DFT results

TS for gas-phase protolytic ligand exchange between PtF6 and (CH3)2NNH2 forming Pt(CH3N(CH3)NH)F5 with release of HF, singlet path, step 2 of 2
functional: ωB97X-D3(BJ)
r_Pt–F (bond cleaved in the reaction): 2.88 Å
Mayer bond order (MBO) of the Pt–F bond cleaved during the reaction: 0.10
r_H–N (bond cleaved in the reaction): 3.43 Å
Mayer bond order (MBO) of the H–N bond cleaved during the reaction: 0.00
Pt–N separation for the bond created by the reaction: 3.35 Å
Mayer bond order for the platinum–nitrogen bond established in the course of the reaction: 0.03